| formula | space group | case | method | remark | result |
|---|---|---|---|---|---|
| amorphous HfO2 between TiN(001) electrodes with 5.2 more O per nm² | - | N atom (bonded to 5 Ti at 2.06 to 2.13 Å; 2.2 Å into the electrode from the electrode's outer plane) in a stack | PBEsol ΔSCF on r2SCAN geometries | atoms' shifts narrowly missed their lab check; one small model of the interface; the stack has a lower, rebuilt form | N 1s BE (vs. EF, calibrated to one measured line) 396.98 eV; N 1s core-level shift (CLS) with respect to the mean line inside the electrode -0.52 eV; N 1s core-level shift in the initial-state approximation, referenced to the mean line inside the electrode -0.41 eV; screening part of the N 1s XPS chemical shift, measured from the mean peak position inside the electrode -0.11 eV |
| IGZO | P2/m, monoclinic | substitutional Tc impurity at the Ga site, Ga and Zn ordered in rows, charge +2, spin 1, about Cs symmetry, nucleus: Ga with 4 O at 1.85 to 1.90 Å, 3.26 Å from the atom with the most spin | HSE | the isotropic part lacks core polarization | ⁶⁹Ga principal hyperfine coupling constant (smallest in magnitude) 21.1 MHz; intermediate-magnitude principal value of the ⁶⁹Ga hyperfine tensor 21.4 MHz; ⁶⁹Ga A-tensor eigenvalue of largest magnitude 25.7 MHz |
| Na2Si2O5 in non-crystalline form | - | reaction Na-O + H2O → Na-OH + H-O of one molecule with one Na-O bond, one reaction site selected for a low transition state, bond length 2.48 Å, 4 O on the attacked Na, 1 Si and 3 Na on the leaving O, angles to that bond at O of 96°, 120° and 121° | PBE0-D3(BJ) on r2SCAN+rVV10 geometries | a learned potential made the glass; leaves out any barrier to the bond's final parting | calculated gamma-point energy gap of the simulation cell at the TS geometry 6.10 eV |
| β-silicon nitride | - | substitutional Ga impurity at the Si site, charge 0, spin 1/2, about Cs symmetry, nucleus: Si with 4 N at 1.69 to 1.75 Å, 4.45 Å from the atom with the most spin, mean of 2 alike | r2SCAN on HSE06 geometries | - | N↑ − N↓ in the atom's Voronoi cell -0.001 electrons |
| alpha-quartz silicon dioxide | P3221, trigonal | substitutional Cr impurity at the Si site, charge 0, spin 1, about C2 symmetry, nucleus: Cr with 4 O at 1.74 Å, part of the defect and with the most spin | HSE | transition-metal guests' couplings missed their lab check; the orbital term is left out, and may be large | isotropic ⁵³Cr hyperfine coupling constant 25.8 MHz; axial part (A∥ − A_iso)/2 of the ⁵³Cr hyperfine tensor -0.35 MHz |
| reaction 2 Rh(CH2CHCH2)3(g) + 9 AlH3(N(CH3)3)(g) → Rh2Al9(s) + 9 N(CH3)3(g) + 9 C2H4(g) + 21/2 H2(g) | - | - | CCSD(T) with measured sublimation enthalpies and rev-vdW-DF2's formation energy of the solid | - | reaction enthalpy ΔH at T = 298 K -4.74 eV |
| adsorbate-free Ir (111) facet | - | C atom (bonded to 3 H and Pt; C-Pt 2.05 Å) of intact adsorbed Pt(MeCp)Me3, θ = 0.98 nm⁻² | r2SCAN on r2SCAN+rVV10 geometries | a charge-transfer final state, so the main line may lie higher | QTAIM charge of C in the presence of the core hole, including the hole's charge -1.07 e; core-hole-induced increase in the adsorbate's Bader electron count (overestimates CT) 0.79 |
| a Si dangling bond (backed by three O) near the interface of SiO2 on Si0.5Ge0.5(001) strained to Si | - | 3.6 Å into the amorphous SiO2 from interface 2, total charge 0, reaction: Si• + H2 → Si-H + H | HSE06 + transition-state theory with a kT/h prefactor | one path at one site in one model; this method missed its lab check | log₁₀ of the forward reaction rate (s⁻¹) including zero-point energy at 125 °C 8.6; log₁₀ of the forward reaction rate (s⁻¹) including zero-point energy at 400 °C 10.6 |
| the gas-phase dissociative electron attachment e⁻ + Mo(NtBu)(OH)2 → Mo(OH)2 + NtBu⁻ | - | - | B2GP-PLYP-D3(BJ)//ωB97X-D3(BJ) | not checked against measurements; a ground state's spin is unsure | 0 K thermochemical limit for the reaction 5.00 eV |
| tetragonal (P42/nmc) HfO2 with Zr on 75% of the cation sites, with the dopants filling adjacent cation planes in turn, normal to the polar phase's c axis | - | stress-free, Zr24Hf8O64 cell | HSE | not checked against measurements | average high-frequency dielectric constant ε∞ 4.67 |
| gaseous tert-butanol (tBuOH) | - | O atom (bonded to H and C), one molecule in free space | r2SCAN on r2SCAN+rVV10 geometries | - | ground-state Bader charge of O -1.18 e; QTAIM charge of O in the presence of the core hole, including the hole's charge -0.70 e |
| aqueous conversion of [WO2(C2H4NO2)(OH)(H2O)] (distorted octahedral, singlet, ligand bound by 1 amine N and 1 carboxyl O) to [WO2(C2H5NO2)(OH)2(H2O)] (octahedral, singlet, ligand bound by 1 carboxyl O, protonated at amine N) | - | balanced by liquid water; ligand, in any protonation state: glycinate | r2SCAN-D4/SMD//B3LYP-D4 with no outer waters | not checked against measurements | standard Gibbs energy change at 25 °C -8.1 kJ mol⁻¹ |
| Al(acac) adsorbed on Rh(111) | - | acac: acetylacetonate | rev-vdW-DF2 | - | closest Al(ads)–Rh(surf) contact 2.42 angstrom; largest C-C bond length inside the adsorbate 1.49 angstrom; Al–O bond length in the adsorbate 1.83 angstrom; C–O bond length in the adsorbate 1.30 angstrom |
| aluminium oxide | - | Al PKA, corundum-type, 6-fold O coordination, 190-atom cell, T = 0 K, single 39.1 eV recoil event along [0.57 0.43 -1 -0.31], 3° from the vector to a bonded neighbor, aimed to pass 0.1 Å from the O atom 1.9 Å ahead | PBEsol on r2SCAN geometries | not checked against measurements | maximum potential energy along the trajectory relative to the perfect crystal 25.51 eV |
| gaseous [InMe]2 | - | - | PBE0-D3(BJ) | - | μ 0.00 D; ε_HOMO -4.95 eV; calculated HOMO–LUMO gap 2.70 eV; ZPE correction to the electronic energy 180.3 kJ mol⁻¹; standard entropy S° at 298 K 400 J/(mol K); harmonic wavenumber of the strongest infrared band 449 1/cm |
| gaseous Bi(NMe2) | - | name: (dimethylamido)bismuth | ωB97M-V without VV10//ωB97X-D3(BJ) | a ground state's spin is unsure | dipole moment μ 0.35 D |
| volume diffusion of H in BCC Mo | - | - | RPBE | the same calculation in r2SCAN missed its lab check | migration barrier of the interstitial H 0.16 eV |
| reaction NiCl* + H* → Ni* + HCl* on Ni-terminated δ-Ni2Si(100) (axes b < a < c) | - | - | RPBE//rev-vdW-DF2 | this method puts whole depositions too far uphill | reaction energy E_rxn, non-interacting separate adsorbates 1.01 eV |
| the gas-phase reaction WHBr4 → WBr3 + HBr | - | - | transition-state theory on CCSD(T)//PBE0-D3(BJ) | not checked against measurements; the program warned about an electronic state; the products need a change of spin | log10(k∞/s⁻¹) at 200 °C -7.4; log10(k∞/s⁻¹) at 300 °C -3.6; log10(k∞/s⁻¹) at 400 °C -1.0 |
| B1 magnesia | - | Ar interstitial defect | HSE | the carriers may be the host's own; a lower state may be missing; the host's gap may be too narrow; the guest may have taken a host atom's site; this method missed its lab check | transition level (+2/0) above Ev 3.19 eV; transition level (+2/0) below Ec 3.35 eV |
| gas-phase dissociative ionization e⁻ + VO(OiPr)3 → VO(OiPr)2⁺ + OiPr + 2 e⁻ | - | - | B2GP-PLYP-D3(BJ)//ωB97X-D3(BJ) | not checked against measurements | 0 K thermochemical limit for the reaction 11.38 eV |
| reaction Ru(acac)2(CO)2* → Ru(acac)2(CO)* + CO* on Al-terminated RuAl(100) | - | acac: acetylacetonate | harmonic transition-state theory on r2SCAN+rVV10//rev-vdW-DF2 | the same calculation in rev-vdW-DF2 missed its lab check on barriers; the barrier may be far too high, as the path may not begin at the reactant's lowest pose | lg(k_fwd/s⁻¹) at 200 °C -5.4; lg(k_fwd/s⁻¹) at 300 °C -2.0; lg(k_fwd/s⁻¹) at 400 °C 0.4; common logarithm of the rate constant of the back reaction in s⁻¹ per site, at 300 °C and unit coverages -13.5; log10 of the reactive uptake coefficient per gas-surface collision at T = 300 °C 0.0 |
| gas-phase dissociative ionization e⁻ + Mo(EtCp)(CO)(NO) → Mo(EtCp)(NO) + CO⁺ + 2 e⁻ | - | - | ωB97M-V//ωB97X-D3(BJ) | not checked against measurements; the double hybrid and the other functionals disagree; a ground state's spin is unsure | 0 K thermochemical limit for the reaction 16.13 eV |
| ruthenium monosilicide | Pm-3m, cubic | B interstitial defect, p(B2H6) = p(H2) = 1 bar, assuming no compound formation | PBEsol on rescaled r2SCAN geometries | not checked against measurements | log₁₀ ceq (dissolved B atoms per host atom, T = 100 °C) -29.6; log₁₀ ceq (dissolved B atoms per host atom, T = 400 °C) -14.2; log₁₀ ceq (dissolved B atoms per host atom, T = 800 °C) -6.9 |